Computed values

Q: What does VASP (PBEsol, Makov-Payne) give for threefold vacancy beside Nb and Mg in HfO2 at Δμ(O) = −4 eV?
A: The thermodynamic trap depth for the first electron is 1.43 eV, the U (correlation energy) is 0.453 eV and the binding energy E_bind is 1.64 eV.